- Zr₂CO [Pmma]: BEEF-vdW density of states within about 0.2 eV of the Fermi level 0.284 states/eV per atom
- InGa6Sb7 [R3m]: r²SCAN+D3(BJ)-ATM formation energy -0.20 eV per atom